Calculated properties

## Ni3Y3Si [C2/m, #12]
DFT (r2SCAN) results
magnetic moment: 0.0 Bohr magnetons per atom

## CaLiAs [Pnma, #62]
hybrid DFT (HSE06) results
magnetic moment: 0.0 Bohr magnetons per atom

## Ca7PbZr8B16O48 [R-3, #148]
PBE0 results
magnetic moment: 0.0 Bohr magnetons per atom

## SnAg2Ca3 [P-3m1, #164]
DFT (r2SCAN) results
magnetic moment: 0.0 Bohr magnetons per atom

## Ga3Sr4Si [Pmm2, #25]
DFT (r2SCAN) results
magnetic moment: 0.0 Bohr magnetons per atom

## AlCdBO4 [Pnma, #62]
r²SCAN+rVV10 results
magnetic moment: 0.0 Bohr magnetons per atom

## CoNb2O6 [P42/mnm]
r²SCAN+rVV10 results
magnetic moment: 0.0 Bohr magnetons per atom

## Bi2ZnSr [I4/mmm, #139]
revTPSS results
magnetic moment: 0.0 Bohr magnetons per atom